First-principles data

compound, case, method, remark, bond dissociation energy at 0 K [eV]
gas-phase dissociation InMe2(StBu) → InMe2 + StBu, -, r2SCAN-D4//ωB97X-D3(BJ), not checked against measurements, 3.07
gas-phase dissociation Pd(hfac)2 → Pd(hfac) + hfac, hfac: hexafluoroacetylacetonato, ωB97M-V//ωB97X-D3(BJ), not checked against measurements, 3.32
gas-phase dissociation W(O)Me2 → W(O)Me + CH3, -, PBE0-D3(BJ)//ωB97X-D3(BJ), not checked against measurements; a ground state's spin is unsure, 3.25
the gas-phase dissociation AlCl2(NCO) → AlCl(NCO) + Cl, -, r2SCAN-D4//ωB97X-D3(BJ), not checked against measurements, 4.93
gas-phase dissociation HMe-amd → CH3NHCNCH3 + CH3, "parent molecule: N,N'-dimethylacetamidine", B2GP-PLYP-D3(BJ)//ωB97X-D3(BJ), not checked against measurements, 3.67
removal of one chlorine atom from an isolated AlCl3(AsH3) molecule to leave AlCl2(AsH3), -, CCSD(T)//ωB97X-D3(BJ), not checked against measurements, 5.18
gas-phase dissociation CH2=CMeCOOMe → CH3OC(O)CCH2 + CH3, parent molecule: methyl methacrylate, B2GP-PLYP-D3(BJ)//ωB97X-D3(BJ), not checked against measurements, 4.31
removal of one oxygen atom from an isolated HCOOH molecule to leave HOCH, parent molecule: formic acid, B2GP-PLYP-D3(BJ)//ωB97X-D3(BJ), not checked against measurements, 7.54
removal of one chlorine atom from an isolated MoCl(CO)3 molecule to leave Mo(CO)3, -, ωB97M-V//ωB97X-D3(BJ), not checked against measurements, 3.78
gas-phase dissociation Ti(NMe2)(OH) → Ti(NMe2) + OH, -, ωB97M-V//ωB97X-D3(BJ), not checked against measurements; a ground state's spin is unsure, 5.22
gas-phase dissociation RuCp(CO)2 → RuCp(CO) + CO, -, ωB97M-V//ωB97X-D3(BJ), not checked against measurements; far from the other functionals, 2.12
Fe–C6H6 bond cleavage in gas-phase Fe(C6H6), -, CCSD(T)//ωB97X-D3(BJ), not checked against measurements; some of this molecule's thresholds have a large triples correction, 0.82
the gas-phase dissociation InOF → InO + F, -, PBE0-D3(BJ)//ωB97X-D3(BJ), not checked against measurements, 3.82
gas-phase dissociation BMe(OH) → B(OH) + CH3, -, PBE0-D3(BJ)//ωB97X-D3(BJ), not checked against measurements, 2.62
gas-phase dissociation MoCp2(OH) → MoCp(OH) + Cp, -, B2GP-PLYP-D3(BJ)//ωB97X-D3(BJ), not checked against measurements, 3.40
removal of NH2 from gaseous As(NH2)2 to leave As(NH2), -, PBE0-D3(BJ)//ωB97X-D3(BJ), not checked against measurements; a ground state's spin is unsure, 2.79
the gas-phase dissociation SiF3(acac) → SiF2(acac) + F, acac: acetylacetonato, PBE0-D3(BJ)//ωB97X-D3(BJ), not checked against measurements, 4.87
removal of one oxygen atom from an isolated WOBr2 molecule to leave WBr2, -, r2SCAN-D4//ωB97X-D3(BJ), not checked against measurements; a ground state's spin is unsure, 7.83
gas-phase dissociation GaH2(NMe2) → GaH2 + NMe2, -, r2SCAN-D4//ωB97X-D3(BJ), not checked against measurements, 3.22
gas-phase dissociation InMe(tBu) → In(tBu) + CH3, -, ωB97M-V//ωB97X-D3(BJ), not checked against measurements, 1.21
removal of one fluorine atom from an isolated WFCl2 molecule to leave WCl2, -, B2GP-PLYP-D3(BJ)//ωB97X-D3(BJ), not checked against measurements; a ground state's spin is unsure, 5.75
Sc–NH2 bond cleavage in gas-phase Sc(NH2), -, CCSD(T)//ωB97X-D3(BJ), not checked against measurements; spin-contaminated, 3.79
the gas-phase dissociation InMe2(NCO) → InMe(NCO) + CH3, -, ωB97M-V//ωB97X-D3(BJ), not checked against measurements, 2.72
the gas-phase dissociation Ge(NHMe)4 → Ge(NHMe)3 + NHMe, -, r2SCAN-D4//ωB97X-D3(BJ), not checked against measurements, 3.03
the gas-phase dissociation SiEtF2 → SiEtF + F, -, r2SCAN-D4//ωB97X-D3(BJ), not checked against measurements, 5.49
gas-phase dissociation SbH2(NEtMe) → SbH(NEtMe) + H, -, CCSD(T)//ωB97X-D3(BJ), not checked against measurements, 2.65
gas-phase dissociation TiF(NMe2) → Ti(NMe2) + F, -, r2SCAN-D4//ωB97X-D3(BJ), not checked against measurements; a ground state's spin is unsure, 6.58
gas-phase dissociation MeOCH2CH2OMe → CH3OCHCH2OCH3 + H, "parent molecule: 1,2-dimethoxyethane", r2SCAN-D4//ωB97X-D3(BJ), not checked against measurements, 3.75
the gas-phase dissociation ScCp3 → ScCp2 + Cp, -, ωB97M-V//ωB97X-D3(BJ), not checked against measurements, 2.99
gas-phase dissociation ZnEt(OtBu) → ZnEt + OtBu, -, r2SCAN-D4//ωB97X-D3(BJ), not checked against measurements, 3.62
gas-phase dissociation RhCp(C2H4)(CO) → Rh(C2H4)(CO) + Cp, -, ωB97M-V//ωB97X-D3(BJ), not checked against measurements, 3.51
gas-phase dissociation Ru(CNMe) → Ru + CNMe, CNMe: methyl isocyanide, PBE0-D3(BJ)//ωB97X-D3(BJ), not checked against measurements; an atom's spin-orbit lowering may be too small, 1.93